At the PBEsol on HSE06 geometries level, oxygen-site sulfur adjacent to hafnium-site calcium in monoclinic HfO2 in P21/c, #14 (charge +1, spin 1/2, on the O site with 3 Hf at a mean 2.08 Å, about C1 symmetry, nucleus: O with 3 Hf at 2.07 to 2.27 Å and 1 Ca at 2.33 Å, 3.27 Å from the atom with the most spin) (remark: this charge is never the stable one) shows an isotropic hyperfine interaction with the oxygen-17 nucleus of -2.70 MHz, an anisotropic part b of the ¹⁷O hyperfine interaction (A∥ = a_iso + 2b) of -2.79 MHz, a ¹⁷O quadrupole coupling constant of 1.57 MHz and a N↑ − N↓ in the atom's Voronoi cell of 0.020 electrons.